Calculated properties

compound, system, method, remark, energy of the segregated solute minus that of the solute on a substitutional site in bulk Ru [eV]
Mg at the (11-21)[1-100] symmetric tilt grain boundary in hcp Ru, "substituting on the most compressed Ru site, one solute atom per 0.84 nm²", DFT (r2SCAN), this method missed its lab check, -0.26